DFT results

When alpha-MnAs is calculated with r2SCAN+rVV10, the ρ is 6.31 g/cm^3, the formation energy with respect to competing phases is -68 meV/atom, the cohesive energy per atom is 3.72 eV per atom and the DOS at the Fermi level is 0.40 per eV per atom. In experiments on it, the density is 6.3 g/cm³.